First-principles data

When YSi2 (phase not stated) is measured, the band gap is 0 eV (metallic, no gap). YSi2 in P6/mmm was studied in LDA+SOC, where its calculated E_gap equals 0.0 eV.

Within HSE06@PBE, Zn4Sn2SiGeO12 in No. 146 (at 5 GPa) is found to have a calculated E_gap of 3.5 eV.

In experiments on unstrained KF (rock salt, Fm-3m), the band gap is 10.8 eV (mostly low-temperature values). Within PBEsol+D3(BJ), rock-salt potassium fluoride (biaxially strained by +0.8% in the (001) plane) is found to have a calculated E_gap of 6.3 eV.

InAlAsSb in No. 156 was studied in r2SCAN+D3(BJ), where its calculated E_gap equals 0.4 eV.

HfTiSi2O8 in No. 71 was studied in HSE03, where its calculated E_gap equals 2.7 eV.

As measured, GaAs (sphalerite, F-43m) has a band gap of 1.42 eV (298 K). wurtzite GaAs in P63mc was studied in GW (G₀W₀@PBEsol), where its calculated E_gap equals 1.2 eV.

Within DFT-PBEsol, MgNiPBr in No. 25 is found to have a calculated E_gap of 0.0 eV.

Within PBE+U, Sr2TiGeO6 in Fm-3m (on the lattice of Sr2ZrGeO6) is found to have a calculated E_gap of 2.2 eV.

Within PBE+U, MgCdAl4O8 in No. 216 is found to have a calculated E_gap of 3.6 eV.

HfTiZr2O8 in No. 2 was studied in MS2, where its calculated E_gap equals 2.8 eV.

Measurements on C (diamond, Fd-3m) find a band gap of 5.4 eV (0 K). Within GW (G₀W₀@PBE), C in R-3 is found to have a calculated E_gap of 4.6 eV.

La3FeAl2O9 in No. 123 was studied in DFT-PBEsol, where its calculated E_gap equals 0.0 eV.